Simulation summary

triclinic Cl₅KTc [P1̄, no. 2] by r²SCAN+rVV10 → distance to the convex hull 51 meV per atom, E_coh 3.44 eV per atom, density ρ 2.96 g/cc
Zn4Ga2Al3 [P3m1] by r2SCAN → interband ε_2 at 3 eV 4.2, interband ε_2 at 5 eV 1.0
tetragonal OSeZr [P4/nmm, no. 129] by HSE06 → calculated minimum direct band gap 1.36 eV, calculated energy gap including spin-orbit interaction 1.20 eV, calculated SOC-corrected minimum direct gap 1.20 eV
LiB [P63/mmc] by r2SCAN → interband ε_2 at 3 eV 1.3, interband ε_2 at 5 eV 1.7
tetragonal Au₃MnPd₁₂ [P4/mmm, no. 123] by r2SCAN → ΔE_f -0.1 eV per atom
monoclinic OTa₆ [C2/m, no. 12] by r2SCAN → ⟨V_Bader⟩(Ta) 17.5 Å³, ⟨V_Bader⟩(O) 8.7 Å³
tetragonal AuRhZnZr [I4̄m2, no. 119] by r2SCAN → ΔE_f -0.6 eV per atom
rhombohedral Cl₆LaLiNa₂ [R3, no. 146] by r²SCAN+rVV10 → distance to the convex hull 74 meV per atom, E_coh 3.96 eV per atom, density ρ 2.66 g/cc
KAuCO3 [Ibca] by r²SCAN shifted to the HSE06 gap → refractive index n (λ → ∞) 1.98, high-frequency dielectric constant ε_∞ 3.93, index of refraction at 589 nm 2.07, static electronic birefringence 0.122, birefringence at 589 nm 0.198, Abbe number 15
monoclinic C₃Nb₂Y₂ [C2/m, no. 12] by r2SCAN → ΔE_f -0.6 eV per atom
ZrNbO4F [P2221] by r2SCAN → hole eff. mass (b direction) 1.4 m_e, hole effective mass along the a axis 1.7 m_e, m_h* (∥ c) 6.7 m_e
tetragonal BeCdP₄Sn₂ [I4̄, no. 82] by r²SCAN shifted to the HSE06 gap → refractive index n (λ → ∞) 3.13, high-frequency dielectric constant ε_∞ 9.78, index of refraction at 589 nm 3.64, static electronic birefringence 0.015, birefringence at 589 nm 0.043, photon energy hν at the 1 per micron onset of direct absorption 1.67 eV
Rb5I4Cl [Immm] by HSE06 → calculated band gap E_g 4.9 eV
HfZr3C4 [Pm-3m] by r2SCAN → optical absorption per unit volume of a small spherical particle in water between 400 and 700 nm 16 μm²/μm³, optical absorption per unit volume of a small spherical particle in water between 700 and 1350 nm 6.5 μm²/μm³
C10H10Cl2N2 [C2/c] by r²SCAN+rVV10 → energy offset between the first and second valence bands 0.00 eV
monoclinic F₈Sn₃ [P2₁/c, no. 14] by r²SCAN+rVV10 → effective hole mass for density of states calculations 5.3 m_e, valence band effective density of states N_v at 300 K 3e+20 per cm³, energy offset between the first and second valence bands 0.00 eV